## Ni₂Mg₄La (Cmmm)
r²SCAN results
size of the Ni NMR quadrupolar coupling CQ: 4.68 MHz
max. NQR freq. (Ni): 2.38 MHz

## Co₂MnTi₃ (P4/mmm)
r²SCAN results
size of the Co NMR quadrupolar coupling CQ: 15.5 MHz
max. NQR freq. (Co): 3.33 MHz

## MoGaMgO₄ (Imma)
r²SCAN+U results
size of the Ga NMR quadrupolar coupling CQ: 8.30 MHz
max. NQR freq. (Ga): 4.15 MHz
principal EFG component Vzz at the Mo site: 4.57 ×10²¹ V/m²
asymmetry parameter of the electric field gradient at Mo: 0.62
size of the Mo NMR quadrupolar coupling CQ: 2.43 MHz
max. NQR freq. (Mo): 0.686 MHz

## Cu₆MgGe₂ (P4/mmm)
r²SCAN results
size of the Ge NMR quadrupolar coupling CQ: 17.9 MHz
max. NQR freq. (Ge): 2.99 MHz

## C₄H₃BrClN₃ (P2₁/c)
r²SCAN+rVV10 results
size of the Cl NMR quadrupolar coupling CQ: 67.3 MHz
max. NQR freq. (Cl): 33.9 MHz

## Zn2(AsO4)(OH) (Pnnm)
r²SCAN results
size of the As NMR quadrupolar coupling CQ: 13.5 MHz
max. NQR freq. (As): 7.79 MHz

## Rb2Sc2UTe6 (C2/m)
r²SCAN+rVV10 results
size of the Sc NMR quadrupolar coupling CQ: 1.81 MHz
max. NQR freq. (Sc): 0.387 MHz

## CrNa₂SbTe₄ (P2/m)
r²SCAN+rVV10 results
size of the Sb NMR quadrupolar coupling CQ: 34.7 MHz
max. NQR freq. (Sb): 10.3 MHz

## C₁₅H₁₈ClF₂NO (C2)
r²SCAN+rVV10 results
size of the N NMR quadrupolar coupling CQ: 1.67 MHz
max. NQR freq. (N): 1.46 MHz
principal EFG component Vzz at the Cl site: 4.28 ×10²¹ V/m²
asymmetry parameter of the electric field gradient at Cl: 0.14
size of the Cl NMR quadrupolar coupling CQ: 8.46 MHz
max. NQR freq. (Cl): 4.24 MHz

## Au₄LaCa (I4̄m2)
r²SCAN results
size of the La NMR quadrupolar coupling CQ: 20.1 MHz
max. NQR freq. (La): 4.31 MHz

## InZnAg₂ (P4mm)
r²SCAN results
size of the In NMR quadrupolar coupling CQ: 165 MHz
max. NQR freq. (In): 27.5 MHz

## RbGeI₃ (Pnma)
r²SCAN+rVV10 results
size of the Ge NMR quadrupolar coupling CQ: 12.7 MHz
max. NQR freq. (Ge): 2.11 MHz